{"formula": "bare, siloxane-bridged (0001) surface of α-quartz SiO2", "case": "reaction SiH(NMe2)3 → SiH(NMe2)2* + NMe2* (dissociative adsorption), 1.44 nm² cell", "xc": "r2SCAN+rVV10", "remark": "another bond may react more easily; may be largely strain; charges from the smooth valence density", "net Bader charge on the gas-derived atoms with the products adsorbed [e]": 0.15}
{"formula": "GaN (gallium(III) nitride)", "case": "Ag_i, charge +2, spin 1/2, about Cs symmetry, nucleus: Ga with 4 N at 1.88 to 2.03 Å and 1 Ag at 2.53 Å, 4.24 Å from the atom with the most spin, mean of 2 alike", "xc": "DD-PBE0 on HSE06 geometries", "⁶⁹Ga quadrupolar coupling constant CQ [MHz]": -31.3, "∫(ρ↑ − ρ↓) dV over the atom's Voronoi cell [electrons]": 0.000}
{"formula": "polar orthorhombic hafnium dioxide", "sg": "Pca21", "case": "Vac_O–Al_Hf center, charge +2, spin 1/2, on the O site with 4 Hf at a mean 2.18 Å, about C1 symmetry, nucleus: O with 3 Hf at 2.05 to 2.25 Å, 2.62 Å from the atom with the most spin", "xc": "r2SCAN on HSE06 geometries", "remark": "the electron may be partly the host's own", "¹⁷O NQCC [MHz]": 1.72, "∫(ρ↑ − ρ↓) dV over the atom's Voronoi cell [electrons]": 0.073}
{"formula": "wurtzite ZnO", "sg": "P63mc", "case": "S on O's site next to a vacancy of Zn, charge +1, spin 1/2, about C1 symmetry", "xc": "r2SCAN on HSE06 geometries", "spin population summed over all O atoms [electrons]": 0.47, "spin population summed over all S atoms [electrons]": 0.43, "spin population summed over all Zn atoms [electrons]": 0.10}